Simulation summary

When Ta2WFe (P4/mmm) is calculated with PBEsol (remark: doubtful), the magnetocrystalline anisotropy (positive for an easy axis) is 0.239 meV/atom.
When FeCo₂Ir₂ZnGa₂ (P4/mmm) (2 + 2 superlattice) is calculated with LDA (remark: doubtful), the magnetocrystalline anisotropy (positive for an easy axis) is -0.200 meV/atom and the magnetocrystalline anisotropy per volume (positive for an easy axis) is -2.658 MJ/m³.
When FeCoPt₂Ni₂ (P6̄m2) (1 + 1 superlattice) is calculated with PBEsol (remark: doubtful), the magnetocrystalline anisotropy (positive for an easy axis) is -2.253 meV/atom and the magnetocrystalline anisotropy per volume (positive for an easy axis) is -29.27 MJ/m³.
We ran PBEsol on FeIr₄ZnGa₂ (P4/mmm) (remark: doubtful) and found that its magnetocrystalline anisotropy (positive for an easy axis) is -0.162 meV/atom and its magnetocrystalline anisotropy per volume (positive for an easy axis) is -1.929 MJ/m³.
When Co₃Pt (I4/mmm) is calculated with PBEsol (remark: doubtful), the magnetocrystalline anisotropy (positive for an easy axis) is -0.241 meV/atom and the magnetocrystalline anisotropy per volume (positive for an easy axis) is -3.306 MJ/m³. When Co3Pt (hexagonal, P63/mmc) is measured, the magnetic anisotropy constant is 2 MJ/m³.